DFT results

compound  space group  method  formation energy from the elements [eV/atom]
KLi2Sb  R3m  PBEsol  -0.5
F4H2K2MgZn  I4/mmm  PET-MAD-S 1.6 (machine-learned potential)  -2.3